{"formula": "atomic N adsorbed on hydroxylated monoclinic ZrO2(-111), with 4.5 bridging OH per nm²", "case": "coverage 0.75 per nm²", "xc": "ωB97M-V//r²SCAN+rVV10", "remark": "not checked against measurements", "adsorption energy (negative if bound) [eV]": -1.42, "adsorption energy relative to ½ N2 [eV]": 3.59}
{"formula": "out-diffusion of C at the tetragonal WSi2(112) surface with Si termination", "case": "1.2 C atoms/nm², from its most stable site up to 2.15 Å deep to that on the surface", "xc": "BEEF-vdW on rescaled rev-vdW-DF2 geometries", "remark": "not checked against measurements; a lower route may have been missed", "zero-point-exclusive overall barrier height [eV]": 0.39}
{"formula": "P–In pair (neutral atoms, isolated)", "case": "lowest electronic state found, classical scattering by the repulsive part of the potential, In striking P at rest, by laboratory energy", "xc": "scalar-relativistic r²SCAN", "remark": "not checked against measurements", "Sn at 471 eV [eV Å²]": 609, "Sn at 1412 eV [eV Å²]": 1120, "Sn at 4707 eV [eV Å²]": 1970, "Sn at 14121 eV [eV Å²]": 2840}
{"formula": "lanthanum- and titanium-doped Pca2_1 ZrO2 with the two dopants on 6.25% and 3.12% of the cation sites respectively and 1.56% of the O sites vacant for charge compensation", "case": "stress-free, one quasi-random Zr29La2TiO63 cell, single domain, axis 1 the long one and 3 along the polarization as counted from fluorite", "xc": "r2SCAN", "remark": "not checked against measurements", "d33 piezoelectric coefficient [pm/V]": -2.4, "d31 piezoelectric coefficient [pm/V]": -6.8, "d32 piezoelectric coefficient [pm/V]": -3.4, "d15 piezoelectric coefficient [pm/V]": -6.7, "d24 piezoelectric coefficient [pm/V]": 8.6, "d33,f of a substrate-clamped film along the c axis [pm/V]": -5.05}
{"formula": "amorphous 2:1:3 indium-gallium-zinc oxide", "case": "Zn atom (with a share of the trapped electrons; neighbours O at 1.94, 2.03 and 2.05 Å; nearest metal In at 2.80 Å; 1.71 Å from the defect) at an O vacancy (charge 0; the missing O was bonded to 1 In, 1 Ga and 2 Zn; nearest metals Zn at 1.7 Å, In at 1.7 Å, Ga at 2.0 Å, Zn at 2.4 Å and Zn at 3.5 Å)", "xc": "HSE06 ΔSCF on r²SCAN geometries", "remark": "not checked against measurements; a learned potential made the glass; it may ionize in a larger cell; includes a lasting rearrangement of the glass", "Zn 2p BE shift vs. mean Zn BE of the defect-free film [eV]": 0.08}
{"formula": "Si36F8O68 model of FSG (SiOF) containing 7 atom % F", "case": "one NH3 molecule", "xc": "PBE0-D3(BJ) on r²SCAN+rVV10 geometries", "remark": "not checked against measurements; the glass is a bond-switching model; in some cells a lower path may be missing", "median permeation barrier over 5 cells (highest point on the lowest-barrier path through the glass, relative to the free gas) [eV]": 0.25, "median diffusion activation energy ED (5 cells, maximum along the most favourable pathway through the glass, measured from the most stable site) [eV]": 0.72}
{"formula": "NbAl3 (niobium trialuminide)", "sg": "I4/mmm", "case": "oxygen interstitial migration, in the fastest direction, within the (001) plane", "xc": "r²SCAN+rVV10 + harmonic transition-state theory on rescaled r²SCAN geometries and vibrations", "remark": "not checked against measurements", "log10 of the diffusion coefficient in m²/s at 100 °C": -14.4, "log10 of the diffusion coefficient in m²/s at 400 °C": -10.9, "log10 of the diffusion coefficient in m²/s at 800 °C": -9.3, "activation energy for diffusion from the Arrhenius slope at 400 °C [eV]": 0.57, "log10 of the diffusion pre-exponential factor D0 (m²/s) at 400 °C": -6.6}
{"formula": "Sn-doped tetragonal ZrO2 (P42/nmc) with 3.12% of the cation sites substituted", "case": "stress-free, one quasi-random Zr31SnO64 cell", "xc": "r2SCAN", "remark": "the same calculation in r2SCAN+rVV10 missed its lab check", "total energy relative to the ferroelectric orthorhombic phase (Pca21) [meV per formula unit]": 29.4}
{"formula": "HBr* on Al-terminated Al3Ti(110)", "xc": "optB88-vdW//rev-vdW-DF2", "remark": "the same calculation in rev-vdW-DF2 missed its lab check", "adsorption energy E_ads (negative = bound) [eV]": -0.31}
{"formula": "Ru(0001) (clean surface)", "case": "surface Ru atom (bonded to 9 Ru, and to O of the adsorbate; level with the adsorbate-free surface's top heavy atom; one of 2 alike) beside intact adsorbed hexafluoroacetylacetone (enol), coverage 0.99 per nm²", "xc": "RPBE ΔSCF on r²SCAN+rVV10 geometries", "remark": "its lab check passed, but had no case like this", "Ru 3d5/2 BE (vs. EF, one-point calibration to experiment) [eV]": 279.73, "Ru 3d5/2 binding energy shift relative to the substrate peak [eV]": -0.27}
{"formula": "amorphous-phase InGaZnO4", "case": "O atom (bonded to 2 In and 1 Zn; to 2 In, 1 Ga and 1 Zn without the defect; 2.57 Å from the defect) at an O vacancy holding one H (charge +1; as H on metal; the missing O was bonded to 1 In, 1 Ga and 2 Zn; nearest metals Ga at 1.9 Å, Zn at 2.3 Å, Zn at 2.4 Å, In at 2.5 Å and Zn at 3.2 Å)", "xc": "r2SCAN", "remark": "not checked against measurements; a learned potential made the glass; without the cell's charged background, about 0.2 eV higher per unit of positive charge; with the core hole its sign may differ", "initial-state O 1s core-level shift (CLS) from the mean O binding energy in the defect-free film [eV]": -0.08, "initial-state ΔBE(O 1s) vs. the same atom without the defect [eV]": -0.04}
{"formula": "B-Ta2O5", "sg": "C2/c", "case": "In on Ta's site", "xc": "r²SCAN with HSE06 band edges + a polaron self-interaction correction", "ZPL (e⁻ capture at q = -1) [eV]": 3.48, "reorganization energy for electron capture by the q = -1 defect [eV]": 1.44, "mean phonon energy of the q → q − 1 electron-capture transition with q = -1 [meV]": 53, "lower bound on the Huang–Rhys factor S for electron capture in charge state -1": 27.3, "classical CC-diagram barrier to nonradiative electron trapping by a defect of charge -1 [eV]": 0.73, "emission FWHM at 300 K for electron capture in charge state -1 [eV]": 0.74}